{"compound": "Hf(NH3)I3(ads) → Hf(NH2)I3(ads) + H(ads) on HfN(100) with mixed Hf/N termination", "method": "harmonic transition-state theory on RPBE//rev-vdW-DF2", "remark": "the barrier may be too low, as DFT didn't follow the whole path", "log10 of the forward rate constant in s⁻¹ (200 °C)": 9.6, "log10 of the forward rate constant in s⁻¹ (300 °C)": 10.1, "log10 of the forward rate constant in s⁻¹ (400 °C)": 10.4, "log10 of the backward rate constant in s⁻¹ (300 °C, per site at unit coverages)": -4.2}